First-principles data

1. excess Mg atom in non-crystalline SnO2, q = +2 e, averaged over the simulation cells: HSE06 on r²SCAN geometries (remark: not checked against measurements; a learned potential made the glass) energy barrier to migrate 10 Å from the most stable site 2.74 eV
2. excess Ir atom in non-crystalline AlN, q = +1 e, averaged over the simulation cells: r²SCAN+rVV10 on r²SCAN geometries (remark: not checked against measurements; a learned potential made the glass; a lower path may be missing; an electronic state is unsure) energy barrier to migrate 10 Å from the most stable site 3.61 eV
3. an extra Rh atom in amorphous MgSiO3, charge 0, mean over cells: DD-PBE0 on r²SCAN geometries (remark: not checked against measurements; a learned potential made the glass) energy barrier to migrate 10 Å from the most stable site 1.93 eV
4. single Ga interstitial in amorphous SiO2 containing one OH group for every six Si atoms, q = +1 e, averaged over the simulation cells: r2SCAN (remark: not checked against measurements; the glass is a bond-switching model; a lower path may be missing) energy barrier to migrate 10 Å from the most stable site 1.08 eV
5. excess Rh atom in non-crystalline TiO2, q = +3 e, averaged over the simulation cells: r²SCAN+rVV10 on r²SCAN geometries (remark: not checked against measurements; a learned potential made the glass) energy barrier to migrate 10 Å from the most stable site 3.27 eV
6. one K atom incorporated in the a-SiC:H network with 42% H, q = +1 e, averaged over the simulation cells: PBEsol on r²SCAN geometries (remark: not checked against measurements; the glass is a bond-switching model) energy barrier to migrate 10 Å from the most stable site 1.34 eV
7. an extra Ca atom in amorphous Ga2O3, charge +2, mean over cells: DD-PBE0 on r²SCAN geometries (remark: not checked against measurements; a learned potential made the glass; a lower path may be missing) energy barrier to migrate 10 Å from the most stable site 3.36 eV
8. excess Sn atom dissolved in OSG (SiCOH) with 1 methyl : 3 Si, q = 0 e, averaged over the simulation cells: HSE06 on r²SCAN geometries (remark: not checked against measurements; the glass is a bond-switching model; an electronic state is unsure) energy barrier to migrate 10 Å from the most stable site 2.12 eV
9. an extra Ti atom in amorphous HfAl2O5, charge 0, mean over cells: r2SCAN (remark: not checked against measurements; a learned potential made the glass; an electronic state is unsure; a lower path may be missing; charge or spin leaves the guest in some cells) energy barrier to migrate 10 Å from the most stable site 3.19 eV
10. excess Mo atom in non-crystalline MgSiO3, q = +1 e, averaged over the simulation cells: PBEsol on r²SCAN geometries (remark: not checked against measurements; a learned potential made the glass; an electronic state is unsure) energy barrier to migrate 10 Å from the most stable site 2.35 eV
11. excess Mo atom in non-crystalline Y2O3, q = +3 e, averaged over the simulation cells: PBEsol on r²SCAN geometries (remark: not checked against measurements; a learned potential made the glass; an electronic state is unsure; a lower path may be missing; the glass settles at the lowest site, which raises the barrier) energy barrier to migrate 10 Å from the most stable site 4.18 eV
12. extra iridium atom in organosilicate glass (SiCOH) in which every Si bears one methyl group, q = +1 e, averaged over the simulation cells: HSE06 on r²SCAN geometries (remark: not checked against measurements; the glass is a bond-switching model; a saddle is unconfirmed; a lower path may be missing) energy barrier to migrate 10 Å from the most stable site 2.64 eV
13. added Al atom in a-Si:H (H content 10 at.%), q = +1 e, averaged over the simulation cells: r2SCAN (remark: not checked against measurements; a learned potential made the glass; a saddle is unconfirmed; may be too low, as a lower state was found; a lower path may be missing) energy barrier to migrate 10 Å from the most stable site 1.82 eV
14. extra tungsten atom in fluorosilicate glass (SiOF) with F content of 7%, q = +1 e, averaged over the simulation cells: PBEsol on r²SCAN geometries (remark: not checked against measurements; the glass is a bond-switching model; a lower path may be missing) energy barrier to migrate 10 Å from the most stable site 2.03 eV
15. excess Ag atom in non-crystalline Ta2O5, q = +1 e, averaged over the simulation cells: PBEsol on r²SCAN geometries (remark: not checked against measurements; a learned potential made the glass; a lower path may be missing) energy barrier to migrate 10 Å from the most stable site 1.09 eV
16. an extra Ga atom in amorphous Ta2O5, charge +3, mean over cells: DD-PBE0 on r²SCAN geometries (remark: not checked against measurements; a learned potential made the glass) energy barrier to migrate 10 Å from the most stable site 2.32 eV
17. an extra Ti atom in amorphous Si3N4, charge 0, mean over cells: r2SCAN (remark: not checked against measurements; a learned potential made the glass; the guest binds to a flaw of the glass in some cells; a lower path may be missing; charge or spin leaves the guest in some cells) energy barrier to migrate 10 Å from the most stable site 3.92 eV
18. excess Ni atom in non-crystalline SrTiO3, q = 0 e, averaged over the simulation cells: DD-PBE0 on r²SCAN geometries (remark: not checked against measurements; a learned potential made the glass; an electronic state is unsure) energy barrier to migrate 10 Å from the most stable site 1.79 eV
19. excess Zn atom in non-crystalline La2O3, q = +2 e, averaged over the simulation cells: HSE06 on r²SCAN geometries (remark: not checked against measurements; a learned potential made the glass) energy barrier to migrate 10 Å from the most stable site 2.17 eV
20. excess Ni atom in non-crystalline ZnSnO3, q = +2 e, averaged over the simulation cells: DD-PBE0 on r²SCAN geometries (remark: not checked against measurements; a learned potential made the glass; a lower path may be missing) energy barrier to migrate 10 Å from the most stable site 2.03 eV
21. excess Sn atom in non-crystalline HfO2, q = +2 e, averaged over the simulation cells: HSE06 on r²SCAN geometries (remark: not checked against measurements; a learned potential made the glass; a lower path may be missing; the glass settles at the lowest site, which raises the barrier) energy barrier to migrate 10 Å from the most stable site 4.03 eV
22. excess Rh atom in non-crystalline GeO2, q = 0 e, averaged over the simulation cells: DD-PBE0 on r²SCAN geometries (remark: not checked against measurements; a learned potential made the glass) energy barrier to migrate 10 Å from the most stable site 1.85 eV
23. an extra Sr atom in hydrogenated amorphous silicon carbide (SiC:H) with 42% H, charge 0, mean over cells: r2SCAN (remark: not checked against measurements; the glass is a bond-switching model; a lower path may be missing; charge or spin leaves the guest in some cells) energy barrier to migrate 10 Å from the most stable site 2.78 eV
24. one additional Ni atom in an amorphous SiOₓ network with x = 1.5, q = 0 e, averaged over the simulation cells: DD-PBE0 on r²SCAN geometries (remark: not checked against measurements; the glass is a bond-switching model; an electronic state is unsure) energy barrier to migrate 10 Å from the most stable site 1.48 eV
25. an extra Co atom in amorphous ZrSiO4, charge +2, mean over cells: r²SCAN+rVV10 on r²SCAN geometries (remark: not checked against measurements; a learned potential made the glass) energy barrier to migrate 10 Å from the most stable site 1.78 eV
26. excess Zn atom in non-crystalline Y2O3, q = +2 e, averaged over the simulation cells: r2SCAN (remark: not checked against measurements; a learned potential made the glass; a lower path may be missing; the glass settles at the lowest site, which raises the barrier) energy barrier to migrate 10 Å from the most stable site 3.36 eV
27. an extra Ir atom in hydrogenated amorphous silicon nitride (SiN:H) with 20% H, charge +1, mean over cells: HSE06 on r²SCAN geometries (remark: not checked against measurements; the glass is a bond-switching model; a lower path may be missing) energy barrier to migrate 10 Å from the most stable site 4.23 eV
28. an extra Rh atom in amorphous As2Se3, charge +1, mean over cells: DD-PBE0 on r²SCAN geometries (remark: the same calculation in r2SCAN missed its lab check; a learned potential made the glass; the guest binds to a flaw of the glass in some cells; a lower path may be missing) energy barrier to migrate 10 Å from the most stable site 1.75 eV
29. excess Y atom in non-crystalline Ta3N5, q = +3 e, averaged over the simulation cells: r2SCAN (remark: not checked against measurements; a learned potential made the glass; a lower path may be missing) energy barrier to migrate 10 Å from the most stable site 4.76 eV
30. excess W atom in non-crystalline HfAl2O5, q = +4 e, averaged over the simulation cells: HSE06 on r²SCAN geometries (remark: not checked against measurements; a learned potential made the glass; a saddle is unconfirmed; a lower path may be missing) energy barrier to migrate 10 Å from the most stable site 6.61 eV
31. an extra Ag atom in organosilicate glass (SiCOH) with two methyl groups to three Si, charge 0, mean over cells: PBEsol on r²SCAN geometries (remark: not checked against measurements; the glass is a bond-switching model) energy barrier to migrate 10 Å from the most stable site 0.21 eV
32. extra Ir atom in porous OSG (SiCOH) with CH3:Si = 2:3, q = 0 e, averaged over the simulation cells: r2SCAN (remark: not checked against measurements; the glass is a bond-switching model; a saddle is unconfirmed) energy barrier to migrate 10 Å from the most stable site 2.04 eV